Crystal	System	Functional	Remark	Result
wurtzite-structure AlN containing 16.7 at.% zinc and 16.7 at.% hafnium relative to total cations	no applied stress, one SQS realization with cell contents Al$_{32}$Zn$_{8}$Hf$_{8}$N$_{48}$, uniformly poled (one domain)	LDA	not checked against measurements	elastic constant C11 317 GPa; elastic constant C12 148 GPa; elastic constant C13 131 GPa; elastic constant C33 256 GPa; elastic constant C44 91 GPa
CO on (010)-oriented NiSi with a mixed Ni/Si terminating layer (crystal axes chosen so that b < a < c)	-	detailed balance with unit sticking on optB88-vdW//rev-vdW-DF2	the same calculation in rev-vdW-DF2 missed its lab check on binding energies	log10 of the desorption rate constant in s⁻¹ (200 °C) 3.5; log10 of the desorption rate constant in s⁻¹ (300 °C) 5.5; log10 of the desorption rate constant in s⁻¹ (400 °C) 7.0
gas-phase dissociative electron attachment e⁻ + SnF4(PMe3) → SnF4⁻ + PMe3	-	ωB97M-V//ωB97X-D3(BJ)	not checked against measurements	thermochemical threshold energy at 0 K -1.09 eV
gas-phase CO⁺ formation via e⁻ + Ru(CO)$_{3}$(NH$_{3}$) → Ru(CO)$_{2}$(NH$_{3}$) + CO⁺ + 2e⁻	-	ωB97M-V//ωB97X-D3(BJ)	not checked against measurements	thermochemical threshold energy at 0 K 15.76 eV
Te–Ir pair (neutral atoms, isolated)	lowest-energy state found, with respect to the isolated atoms	scalar-relativistic r2SCAN	not checked against measurements; lacks spin-orbit coupling, which matters here	interaction energy (2 Å apart) -1.266 eV; interaction energy (2.2 Å apart) -3.437 eV
GaF$_{3}$(01$\bar{1}$2) at its fivefold site	reaction Ga(CH3)* + F* + CH4(g) → Ga(CH3)2* + HF(g) at a top Ga atom (originally bonded to 5 F), 2.01 nm² slab cell	ωB97M-V//r2SCAN+rVV10	not checked against measurements; a state may be metastable	reaction energy of the ligand's uptake 1.89 eV
one krypton atom on defect-free free-standing hexagonal bilayer SiO$_{2}$	-	RPBE-D3(0) on r2SCAN+rVV10 geometries	r2SCAN+rVV10 missed its lab check on the few such cases measured	adsorption energy (in its physisorption well, negative if bound) -0.128 eV; energy relative to the free gas (in its well within the opening) 0.52 eV
HfO$_{2}$ in the orthorhombic Pbcn structure with 6.25% La and 3.12% W substitution on the cation sublattice	fully relaxed, single Hf$_{29}$La$_{2}$WO$_{64}$ SQS	r2SCAN	not checked against measurements	energy relative to the polar Pca21 phase 12.8 meV per formula unit